Computed values

r2SCAN predicts that Cs2Te3 (space group Cmc21) has a magnetization M of 0.00 μB/atom. r2SCAN predicts that Mg7Ga (space group Pmmn, #59) has a magnetization M of 0.00 μB/atom. r2SCAN+rVV10 predicts that the (100) face of Nb2Te2Se (space group C2/m, #12) has a surface formation energy of 0.30 J/m2. r2SCAN predicts that MgPt7 (space group Fm-3m) has a rigidity modulus of 72 GPa and a Young's modulus E of 196 GPa. r2SCAN predicts that BaCd2P2 (space group P-3m1, #164) has a calculated density of 5.47 g/cm^3, an E_hull (compound itself excluded from the hull) of -85 meV per atom and an energy of cohesion of 2.95 eV atom⁻¹. r2SCAN+rVV10 predicts that Dy3SbO3 (space group C2/m) has a formation energy from the elements of -3.20 eV atom⁻¹. r2SCAN gives the (210) face of ErIrGa (space group Pnma, #62) a surface formation energy of 1.33 J/m2. HSE06 gives SiSe (silicon monoselenide) (space group Cmc21, #36) a calculated smallest direct gap of 1.14 eV. HSE06 gives Ga4SnSb2Se (space group I-42m, #121) a calculated smallest direct gap of 0.66 eV. r2SCAN gives LaCu4Si2 (space group Cmmm, #65) a calculated density of 6.88 g/cm^3, an E_hull (compound itself excluded from the hull) of 44 meV per atom, an energy of cohesion of 4.52 eV atom⁻¹ and a total DOS at the Fermi energy of 0.29 per eV per atom. r2SCAN predicts that Pd4SnAs (space group Pnma) has a magnetization M of 0.00 μB/atom. r2SCAN+rVV10 predicts that the (0001) surface of rhombohedral Al4C3 (space group R-3m) has a semilocal EA of 2.50 eV and a semilocal IP of 4.17 eV. r2SCAN+rVV10 gives Lu3Pt4 (space group R-3, #148) a calculated density of 16.30 g/cm^3, an E_hull (compound itself excluded from the hull) of -6 meV per atom, an energy of cohesion of 6.78 eV atom⁻¹ and a total DOS at the Fermi energy of 0.33 per eV per atom. r2SCAN, against HSE06's band edges predicts that a Cu dopant on a Be site (Cu_Be) in B3 beryllium telluride has an EA − EV of 0.38 eV and a depth of the defect's deepest level from the nearer band edge of 0.38 eV. r2SCAN predicts that Fe2Ga3 (space group P-3m1) has an atomic volume of 14.7 Å³ per atom. Measurements on ZrC (Fm-3m) find a bulk modulus of 220 GPa (single crystal, 298 K). r2SCAN+rVV10 gives rock salt zirconium monocarbide a K0 of 234 GPa. r2SCAN, against HSE06's band edges gives the H interstitial (H_i) in CaAl2Si2-type BaCd2As2 a donor ionization energy ΔED from the conduction band edge of 0.33 eV, a depth of the defect's deepest level from the nearer band edge of 0.33 eV, an EA − EV of 0.59 eV and a formation energy of interstitial H⁺ with the Fermi level at the valence band maximum of 1.03 eV. r2SCAN gives the (131) surface of Fe5Ir (space group Cmmm) a work function φ of 4.89 eV. r2SCAN+rVV10, quasi-harmonic to first order predicts that Cd2SnSiAs4 (space group I-4, #82) has a c-axis CTE at 300 K (r2SCAN) of 1.8 ppm/K. r2SCAN gives Lu2Hf2O7 (lutetium hafnate) (space group C2/m, #12) a high-frequency dielectric constant ε∞ (r2SCAN) of 3.49. r2SCAN predicts that HfPt2 (space group Cmcm) has a magnetization M of 0.00 μB/atom. r2SCAN+rVV10 predicts that a neutral vacant Sb site (Va_Sb) in hexagonal GST-147 (space group P-3m1, #164) has a net magnetic moment of the vacancy supercell relative to the pristine supercell of 0.00 Bohr magnetons. r2SCAN gives Na2SnSe3 (space group P21/c) a K0 of 16 GPa. r2SCAN+rVV10 gives the (10-12) face of hexagonal bismuth(III) phosphate (space group P3121, #152) (remark: perhaps lowered by a distortion) a surface formation energy of 0.77 J/m2. r2SCAN gives monoclinic rubidium tantalate a formation energy from the elements of -2.85 eV atom⁻¹. HSE06 predicts that SnSb2Te4 (space group R-3m, #166) has a calculated energy band gap of 0.46 eV. r2SCAN gives Bi3AsTe6 (space group Pm) an atomic volume of 34.9 Å³ per atom. HSE06 predicts that CuV5O12 (space group C2, #5) has a calculated energy band gap of 1.14 eV. r2SCAN gives ordered Ga0.2Al0.8As (space group Imm2, #44) a magnetization M of 0.00 μB/atom. r2SCAN+rVV10 predicts that CuIn3As2Se2 (space group Cmm2, #35) has a K0 of 59 GPa. derived from HSE06, and from the study of doping limits (r2SCAN+rVV10, against HSE06's band edges) gives Ga2SbP (space group I-42d) a Fermi energy range ΔEF between the two doping limits of 2.35 eV. LDA gives ZrMoN (space group P4/nmm, #129) a magnetization M of 0.00 μB/atom.